Relaxed structures from a DFT study of Mn on Si's site at the Frank partial of interstitial type in Si (Fd-3m)

They can include metastable forms and reference structures, such as a clean host or a free molecule. Learned potentials proposed many of the starting structures, and made any amorphous part.

The defect in the dipole's cell (MnSi623, charge -1, net moment 4 μB), relaxed in r2SCAN:
624
Lattice="20.0514 -20.3168 -0.0005 20.2121 20.3168 -0.0013 0 0 15.3992" pbc="T T T"
Si 25.355 -12.399 0.017
Si 18.649 -9.761 0.017
Si 14.123 -9.153 0.005
Si 20.897 -9.014 0.035
Si 14.141 -6.764 0.041
Si 25.573 6.8 0.033
Si 18.801 9.019 0.035
Si 25.581 9.19 -0.001
Si 21.049 9.772 0.013
Si 14.331 12.398 0.022
Si 25.371 -10.058 0.052
Si 27.656 -9.532 0.094
Si 27.651 -7.152 0.107
Si 20.928 -6.664 0.071
Si 29.913 -6.573 0.12
Si 23.206 -5.98 0.088
Si 16.377 -5.894 0.063
Si 23.268 -3.607 0.12
Si 16.395 -3.515 0.111
Si 25.55 -2.895 0.136
Si 11.803 -2.811 0.118
Si 18.676 -2.736 0.117
Si 25.733 -0.492 0.146
Si 21.061 2.749 0.112
Si 27.968 2.92 0.063
Si 23.342 3.528 0.097
Si 16.462 3.601 0.13
Si 23.342 5.912 0.054
Si 16.502 5.977 0.092
Si 9.778 6.556 0.126
Si 18.781 6.667 0.07
Si 12.044 7.135 0.112
Si 12.039 9.515 0.096
Si 14.322 10.054 0.055
Si 29.925 -4.182 0.175
Si 18.737 -0.365 0.179
Si 21.02 0.375 0.172
Si 14.174 2.891 0.16
Si 9.758 4.16 0.173
Si 14.183 0.471 0.273
Si 11.92 -0.296 0.424
Mn 28.075 0.386 0.432
Si 8.292 -1.336 1.474
Si 6.004 -1.134 1.601
Si 33.662 1.159 1.647
Si 31.379 1.395 1.574
Si 35.794 -1.939 1.748
Si 33.676 -1.106 1.679
Si 5.945 1.127 1.658
Si 3.834 1.955 1.745
Si 37.79 1.979 1.747
Si 22.07 18.353 1.738
Si 19.727 -19.146 1.76
Si 17.551 -15.996 1.846
Si 6.382 -4.76 1.842
Si 8.502 -3.63 1.841
Si 31.18 3.697 1.845
Si 22.122 16.012 1.838
Si 19.921 19.159 1.759
Si 24.113 -16.063 1.872
Si 19.747 -15.206 1.861
Si 26.441 -13.256 1.942
Si 13.084 -13.193 1.875
Si 19.75 -12.874 1.9
Si 15.266 -12.223 1.894
Si 21.986 -12.148 1.919
Si 15.277 -9.867 1.927
Si 10.811 -9.562 1.895
Si 17.506 -9.014 1.946
Si 10.858 -7.186 1.89
Si 33.319 -4.732 1.907
Si 35.612 -4.244 1.876
Si 6.359 4.736 1.898
Si 33.304 4.799 1.851
Si 28.841 7.236 1.892
Si 22.198 9.032 1.94
Si 28.887 9.609 1.895
Si 24.424 9.898 1.921
Si 17.701 12.154 1.919
Si 24.428 12.254 1.887
Si 19.935 12.885 1.897
Si 26.612 13.232 1.866
Si 13.247 13.258 1.947
Si 19.928 15.217 1.858
Si 28.741 -10.448 2.024
Si 22.011 -9.813 1.957
Si 24.286 -9.188 1.98
Si 30.999 -7.506 2.032
Si 24.314 -6.826 2.011
Si 17.529 -6.651 1.984
Si 26.593 -6.207 2.035
Si 12.982 -6.027 1.97
Si 19.793 -5.877 1.998
Si 12.974 -3.591 2.032
Si 19.837 -3.512 2.035
Si 22.13 -2.784 2.043
Si 15.237 -2.735 2.043
Si 24.528 2.745 2.011
Si 19.902 3.527 2.032
Si 26.773 3.646 1.984
Si 19.926 5.891 1.996
Si 26.722 6.069 1.973
Si 13.112 6.201 2.04
Si 22.189 6.669 1.975
Si 15.392 6.823 2.014
Si 8.694 7.49 2.036
Si 15.411 9.187 1.981
Si 17.685 9.818 1.956
Si 10.956 10.434 2.024
Si 26.642 -3.802 2.06
Si 22.22 -0.405 2.075
Si 24.531 0.335 2.063
Si 17.589 0.42 2.109
Si 17.611 2.797 2.055
Si 10.794 3.152 2.132
Si 13.075 3.795 2.075
Si 28.929 -3.199 2.171
Si 15.319 -0.341 2.168
Si 28.933 -0.797 2.445
Si 10.876 0.715 2.425
Si 8.82 -0.067 3.337
Si 30.887 0.064 3.422
Si 5.022 -1.922 3.548
Si 32.562 -1.583 3.646
Si 7.143 1.595 3.579
Si 34.648 1.942 3.588
Si 20.742 -18.344 3.69
Si 2.865 -1.156 3.653
Si 36.811 -1.144 3.673
Si 2.83 1.156 3.669
Si 36.799 1.171 3.67
Si 18.902 18.357 3.686
Si 20.824 -16.002 3.781
Si 23.042 -15.266 3.8
Si 16.461 -15.226 3.778
Si 23.076 -12.953 3.841
Si 16.43 -12.904 3.815
Si 18.643 -12.098 3.83
Si 11.957 -10.224 3.821
Si 9.708 -6.532 3.804
Si 5.176 -4.21 3.758
Si 9.727 -4.143 3.789
Si 32.248 -3.874 3.836
Si 7.443 3.879 3.82
Si 29.963 4.185 3.795
Si 34.505 4.235 3.767
Si 29.987 6.573 3.808
Si 32.123 7.729 3.803
Si 27.739 10.265 3.819
Si 21.048 12.114 3.825
Si 27.782 12.627 3.798
Si 23.259 12.927 3.808
Si 16.61 12.959 3.842
Si 23.219 15.248 3.768
Si 16.636 15.274 3.802
Si 18.851 16.013 3.779
Si 25.356 -12.398 3.867
Si 25.374 -10.055 3.902
Si 18.652 -9.757 3.867
Si 27.658 -9.527 3.945
Si 14.119 -9.16 3.855
Si 20.901 -9.01 3.885
Si 14.14 -6.768 3.891
Si 20.931 -6.658 3.92
Si 23.21 -5.97 3.937
Si 16.376 -5.896 3.912
Si 27.91 2.821 3.932
Si 23.349 3.522 3.929
Si 23.342 5.908 3.9
Si 16.502 5.977 3.941
Si 18.781 6.667 3.917
Si 25.566 6.809 3.886
Si 18.8 9.019 3.883
Si 25.578 9.197 3.854
Si 12.04 9.516 3.946
Si 21.048 9.772 3.862
Si 14.323 10.052 3.905
Si 14.333 12.396 3.871
Si 27.66 -7.146 3.957
Si 29.932 -6.591 3.987
Si 29.946 -4.21 4.038
Si 23.264 -3.593 3.969
Si 16.395 -3.515 3.959
Si 25.551 -2.885 3.989
Si 11.803 -2.81 3.967
Si 18.677 -2.736 3.962
Si 18.75 -0.365 4.015
Si 21.041 0.374 3.994
Si 21.066 2.748 3.954
Si 14.173 2.891 4.008
Si 16.462 3.601 3.977
Si 9.758 4.159 4.022
Si 9.778 6.555 3.976
Si 12.044 7.135 3.962
Si 25.577 -0.46 4.072
Si 14.182 0.47 4.12
Si 27.85 0.277 4.239
Si 11.919 -0.296 4.272
Si 8.287 -1.335 5.325
Si 31.405 1.352 5.378
Si 5.998 -1.133 5.453
Si 5.94 1.127 5.51
Si 33.687 1.15 5.5
Si 19.734 -19.146 5.616
Si 35.854 -1.949 5.621
Si 33.753 -1.112 5.568
Si 3.826 1.953 5.599
Si 37.801 1.979 5.607
Si 22.067 18.354 5.588
Si 19.917 19.159 5.611
Si 24.112 -16.065 5.723
Si 17.554 -15.995 5.697
Si 19.749 -15.205 5.712
Si 13.081 -13.203 5.724
Si 15.264 -12.229 5.743
Si 10.81 -9.567 5.744
Si 10.857 -7.188 5.738
Si 6.38 -4.758 5.693
Si 35.623 -4.249 5.73
Si 8.501 -3.629 5.691
Si 31.188 3.655 5.693
Si 6.358 4.735 5.748
Si 33.304 4.787 5.702
Si 28.839 7.224 5.739
Si 28.886 9.602 5.742
Si 24.425 12.258 5.739
Si 19.935 12.886 5.747
Si 26.609 13.234 5.718
Si 19.929 15.218 5.708
Si 22.121 16.014 5.687
Si 26.441 -13.257 5.791
Si 19.753 -12.873 5.751
Si 21.987 -12.146 5.769
Si 15.275 -9.871 5.777
Si 22.012 -9.811 5.807
Si 24.288 -9.185 5.828
Si 17.504 -9.017 5.795
Si 17.525 -6.655 5.833
Si 12.981 -6.028 5.819
Si 19.788 -5.881 5.848
Si 33.33 -4.736 5.756
Si 19.924 5.891 5.844
Si 26.723 6.05 5.807
Si 22.186 6.667 5.821
Si 22.197 9.031 5.789
Si 15.412 9.186 5.831
Si 17.686 9.818 5.806
Si 24.42 9.902 5.773
Si 17.702 12.154 5.769
Si 13.254 13.253 5.799
Si 28.742 -10.449 5.873
Si 31.007 -7.518 5.893
Si 24.314 -6.821 5.859
Si 26.594 -6.203 5.882
Si 26.634 -3.794 5.91
Si 12.974 -3.592 5.881
Si 19.826 -3.517 5.885
Si 22.116 -2.787 5.895
Si 15.237 -2.736 5.891
Si 22.154 -0.409 5.942
Si 17.592 0.42 5.949
Si 24.486 2.748 5.873
Si 17.611 2.796 5.902
Si 19.901 3.525 5.876
Si 26.746 3.606 5.853
Si 13.076 3.793 5.924
Si 13.113 6.199 5.889
Si 15.393 6.822 5.863
Si 8.694 7.489 5.886
Si 10.96 10.425 5.88
Si 28.911 -3.152 5.973
Si 15.32 -0.341 6.012
Si 24.425 0.349 5.97
Si 10.795 3.152 5.981
Si 28.822 -0.704 6.271
Si 10.878 0.715 6.273
Si 8.822 -0.066 7.184
Si 30.854 0.078 7.231
Si 5.015 -1.919 7.401
Si 7.146 1.596 7.426
Si 34.647 1.942 7.447
Si 32.529 -1.583 7.472
Si 2.855 -1.157 7.509
Si 36.837 -1.142 7.548
Si 2.824 1.155 7.527
Si 36.799 1.171 7.526
Si 20.735 -18.346 7.553
Si 20.823 -16.003 7.633
Si 16.461 -15.228 7.629
Si 5.173 -4.207 7.608
Si 9.728 -4.144 7.638
Si 29.967 4.171 7.639
Si 34.505 4.235 7.62
Si 27.783 12.624 7.646
Si 23.216 15.253 7.619
Si 18.854 16.013 7.632
Si 18.921 18.356 7.552
Si 23.041 -15.267 7.651
Si 23.076 -12.953 7.691
Si 16.43 -12.905 7.665
Si 25.356 -12.397 7.717
Si 18.642 -12.099 7.679
Si 11.956 -10.228 7.669
Si 18.65 -9.759 7.717
Si 14.117 -9.163 7.704
Si 20.899 -9.011 7.734
Si 14.138 -6.77 7.74
Si 9.708 -6.534 7.653
Si 32.246 -3.875 7.676
Si 7.444 3.879 7.669
Si 29.987 6.563 7.654
Si 25.567 6.793 7.729
Si 32.122 7.724 7.651
Si 18.799 9.019 7.734
Si 25.579 9.188 7.696
Si 21.047 9.772 7.711
Si 27.739 10.26 7.666
Si 21.046 12.114 7.676
Si 14.337 12.394 7.723
Si 23.255 12.933 7.657
Si 16.615 12.956 7.695
Si 16.641 15.27 7.657
Si 25.374 -10.054 7.751
Si 27.659 -9.527 7.793
Si 27.656 -7.145 7.805
Si 20.927 -6.66 7.77
Si 29.92 -6.566 7.822
Si 23.206 -5.972 7.786
Si 16.373 -5.898 7.762
Si 23.251 -3.595 7.82
Si 16.39 -3.518 7.809
Si 25.537 -2.887 7.842
Si 11.804 -2.811 7.816
Si 18.669 -2.739 7.814
Si 21.047 2.749 7.808
Si 27.896 2.832 7.803
Si 23.325 3.53 7.791
Si 16.463 3.6 7.827
Si 23.334 5.913 7.752
Si 16.501 5.976 7.791
Si 9.779 6.553 7.825
Si 18.78 6.667 7.767
Si 12.046 7.128 7.813
Si 12.044 9.506 7.797
Si 14.325 10.05 7.756
Si 29.934 -4.166 7.864
Si 25.528 -0.462 7.938
Si 18.721 -0.366 7.87
Si 20.996 0.376 7.856
Si 14.175 2.89 7.858
Si 9.758 4.158 7.872
Si 14.186 0.47 7.968
Si 11.922 -0.296 8.12
Si 27.784 0.309 8.11
Si 8.291 -1.335 9.171
Si 31.365 1.35 9.222
Si 6.003 -1.133 9.3
Si 33.651 1.15 9.344
Si 33.71 -1.112 9.412
Si 5.946 1.128 9.359
Si 3.835 1.954 9.447
Si 19.716 -19.146 9.478
Si 6.381 -4.758 9.54
Si 8.502 -3.629 9.539
Si 35.821 -1.943 9.468
Si 37.776 1.976 9.475
Si 31.182 3.655 9.546
Si 22.121 16.013 9.542
Si 22.064 18.355 9.451
Si 19.912 19.159 9.482
Si 24.113 -16.064 9.572
Si 17.551 -15.997 9.55
Si 19.747 -15.207 9.563
Si 26.441 -13.257 9.64
Si 13.078 -13.205 9.574
Si 19.75 -12.875 9.601
Si 15.261 -12.231 9.592
Si 21.985 -12.149 9.619
Si 15.273 -9.873 9.626
Si 10.809 -9.568 9.592
Si 17.502 -9.019 9.645
Si 10.857 -7.189 9.587
Si 33.326 -4.736 9.603
Si 35.619 -4.247 9.577
Si 6.359 4.735 9.597
Si 33.301 4.785 9.552
Si 28.84 7.219 9.588
Si 22.195 9.033 9.639
Si 28.886 9.599 9.589
Si 24.418 9.905 9.613
Si 17.702 12.154 9.624
Si 24.425 12.26 9.581
Si 19.935 12.885 9.6
Si 26.61 13.235 9.564
Si 13.251 13.254 9.646
Si 19.928 15.217 9.562
Si 28.742 -10.451 9.721
Si 22.01 -9.813 9.656
Si 24.285 -9.188 9.678
Si 31.003 -7.514 9.725
Si 24.308 -6.825 9.709
Si 17.522 -6.657 9.683
Si 26.589 -6.21 9.731
Si 12.98 -6.029 9.669
Si 19.784 -5.884 9.698
Si 12.973 -3.593 9.731
Si 19.819 -3.52 9.736
Si 22.106 -2.791 9.748
Si 15.236 -2.737 9.742
Si 24.471 2.75 9.727
Si 19.896 3.527 9.734
Si 26.729 3.616 9.717
Si 19.922 5.892 9.695
Si 26.717 6.057 9.66
Si 13.114 6.198 9.741
Si 22.183 6.669 9.675
Si 15.393 6.822 9.714
Si 8.695 7.488 9.734
Si 15.412 9.186 9.683
Si 17.686 9.817 9.658
Si 10.959 10.428 9.72
Si 26.622 -3.802 9.759
Si 28.898 -3.159 9.817
Si 22.12 -0.412 9.792
Si 17.584 0.42 9.809
Si 24.376 0.351 9.822
Si 17.607 2.797 9.756
Si 10.796 3.152 9.831
Si 13.077 3.792 9.775
Si 15.315 -0.341 9.867
Si 28.807 -0.713 10.097
Si 10.88 0.714 10.123
Si 8.825 -0.068 11.034
Si 30.816 0.087 11.09
Si 5.027 -1.922 11.249
Si 32.493 -1.58 11.327
Si 7.15 1.595 11.277
Si 34.576 1.928 11.321
Si 20.747 -18.344 11.396
Si 2.871 -1.156 11.358
Si 36.784 -1.144 11.411
Si 2.834 1.155 11.372
Si 36.745 1.17 11.388
Si 18.882 18.359 11.41
Si 20.824 -16.003 11.483
Si 23.042 -15.267 11.5
Si 16.454 -15.233 11.478
Si 23.075 -12.954 11.541
Si 16.424 -12.91 11.514
Si 18.638 -12.103 11.529
Si 11.956 -10.226 11.518
Si 9.708 -6.532 11.501
Si 5.177 -4.211 11.458
Si 9.728 -4.143 11.487
Si 32.241 -3.878 11.523
Si 7.445 3.879 11.519
Si 29.962 4.169 11.493
Si 34.496 4.227 11.473
Si 29.988 6.564 11.505
Si 32.121 7.726 11.499
Si 25.574 9.204 11.538
Si 27.739 10.265 11.511
Si 21.049 12.113 11.526
Si 27.783 12.627 11.492
Si 23.26 12.926 11.507
Si 16.609 12.96 11.546
Si 23.22 15.247 11.469
Si 16.632 15.276 11.509
Si 18.847 16.014 11.483
Si 25.355 -12.4 11.566
Si 25.371 -10.059 11.6
Si 18.648 -9.762 11.567
Si 27.656 -9.535 11.641
Si 14.117 -9.162 11.554
Si 20.896 -9.015 11.584
Si 14.138 -6.77 11.59
Si 20.923 -6.664 11.62
Si 23.201 -5.979 11.637
Si 16.373 -5.898 11.612
Si 23.335 5.915 11.603
Si 16.502 5.977 11.642
Si 18.781 6.667 11.62
Si 25.558 6.819 11.572
Si 18.801 9.019 11.585
Si 12.04 9.515 11.645
Si 21.048 9.772 11.563
Si 14.322 10.053 11.606
Si 14.331 12.398 11.575
Si 27.653 -7.157 11.651
Si 29.92 -6.591 11.659
Si 29.935 -4.206 11.687
Si 23.245 -3.603 11.671
Si 16.391 -3.518 11.661
Si 25.529 -2.899 11.692
Si 11.804 -2.81 11.667
Si 18.671 -2.738 11.667
Si 18.725 -0.365 11.728
Si 21.002 0.376 11.723
Si 21.053 2.75 11.663
Si 27.877 2.844 11.662
Si 14.174 2.89 11.71
Si 23.333 3.53 11.657
Si 16.462 3.6 11.68
Si 9.759 4.159 11.721
Si 9.779 6.555 11.675
Si 12.045 7.134 11.662
Si 25.476 -0.474 11.769
Si 14.184 0.47 11.822
Si 27.716 0.301 11.9
Si 11.921 -0.296 11.972
Si 8.295 -1.336 13.023
Si 31.244 1.315 13.145
Si 6.007 -1.134 13.151
Si 5.948 1.127 13.208
Si 33.555 1.147 13.224
Si 19.726 -19.147 13.313
Si 35.752 -1.931 13.337
Si 33.618 -1.111 13.303
Si 3.837 1.955 13.296
Si 37.789 1.977 13.303
Si 22.071 18.352 13.29
Si 19.922 19.159 13.315
Si 24.114 -16.063 13.422
Si 17.551 -15.997 13.397
Si 19.746 -15.207 13.411
Si 13.075 -13.205 13.423
Si 15.259 -12.231 13.442
Si 10.81 -9.562 13.441
Si 10.857 -7.185 13.436
Si 6.383 -4.761 13.392
Si 35.607 -4.241 13.429
Si 8.503 -3.63 13.39
Si 31.164 3.652 13.409
Si 6.36 4.736 13.447
Si 33.289 4.783 13.398
Si 28.841 7.237 13.434
Si 28.886 9.61 13.435
Si 24.428 12.254 13.436
Si 19.935 12.885 13.448
Si 26.612 13.231 13.415
Si 19.928 15.217 13.409
Si 22.122 16.011 13.389
Si 26.441 -13.257 13.491
Si 19.749 -12.876 13.45
Si 21.984 -12.15 13.468
Si 15.273 -9.872 13.476
Si 22.008 -9.816 13.506
Si 24.284 -9.193 13.527
Si 17.502 -9.018 13.495
Si 17.524 -6.655 13.533
Si 12.981 -6.027 13.519
Si 19.788 -5.882 13.549
Si 33.315 -4.729 13.459
Si 19.925 5.892 13.547
Si 26.713 6.086 13.489
Si 22.187 6.67 13.528
Si 22.198 9.033 13.49
Si 15.411 9.187 13.532
Si 17.686 9.818 13.507
Si 24.424 9.898 13.47
Si 17.702 12.154 13.471
Si 13.243 13.259 13.499
Si 28.74 -10.45 13.572
Si 30.996 -7.507 13.582
Si 24.306 -6.831 13.558
Si 26.587 -6.226 13.577
Si 26.62 -3.825 13.608
Si 12.973 -3.591 13.582
Si 19.828 -3.517 13.587
Si 28.918 -3.214 13.631
Si 22.117 -2.788 13.604
Si 15.236 -2.736 13.593
Si 24.505 2.749 13.582
Si 17.609 2.797 13.607
Si 19.899 3.527 13.586
Si 26.748 3.673 13.578
Si 13.076 3.795 13.625
Si 13.112 6.201 13.59
Si 15.392 6.823 13.564
Si 8.694 7.489 13.585
Si 10.956 10.433 13.573
Si 22.157 -0.407 13.651
Si 15.317 -0.341 13.72
Si 24.432 0.34 13.708
Si 17.587 0.42 13.663
Si 10.795 3.153 13.681
Si 28.565 -0.835 13.872
Si 10.879 0.716 13.974
Si 8.825 -0.067 14.885
Si 5.025 -1.923 15.097
Si 30.586 0.123 15.072
Si 7.149 1.595 15.127
Si 34.616 1.941 15.128
Si 20.745 -18.344 15.24
Si 32.355 -1.551 15.208
Si 2.868 -1.157 15.204
Si 36.813 -1.142 15.232
Si 2.832 1.155 15.219
Si 36.774 1.172 15.213
Si 18.903 18.356 15.24
Si 20.824 -16.003 15.331
Si 23.042 -15.267 15.35
Si 16.454 -15.229 15.326
Si 5.177 -4.211 15.307
Si 9.728 -4.144 15.338
Si 34.496 4.235 15.314
Si 29.964 4.259 15.341
Si 27.784 12.623 15.345
Si 23.22 15.247 15.318
Si 18.848 16.013 15.329
Si 23.075 -12.954 15.391
Si 16.426 -12.906 15.363
Si 18.639 -12.101 15.378
Si 11.962 -10.209 15.369
Si 9.709 -6.533 15.353
Si 32.23 -3.867 15.384
Si 7.444 3.879 15.369
Si 30.007 6.617 15.354
Si 32.134 7.752 15.351
Si 27.742 10.26 15.366
Si 21.048 12.113 15.375
Si 23.26 12.926 15.357
Si 16.609 12.96 15.392
Si 16.631 15.275 15.354
